## AlSiZr (112) surface (#141)
r2SCAN results
E_vac − EF: 3.9 eV

## LaN2Th (110) surface (#123)
r2SCAN results
E_vac − EF: 2.0 eV

## KPt2 (Fd-3m), (111) surface
PBE results
E_vac − EF: 2.6 eV

## half-Heusler MgNiSb (110) surface, spin-unpolarized
r2SCAN results
E_vac − EF: 4.3 eV